DFT results

compound	space group	system	functional	TC^MFA (linear response) [K]	θCW (linear response) [K]	energy width of the spin-wave dispersion from a linear-response (LR) calculation [meV]	spin stiffness D from linear-response theory [meV Å²]
MgFe₂Ir₄Al	P4/mmm	transition: Curie	r2SCAN linear response	1011	1011	142	526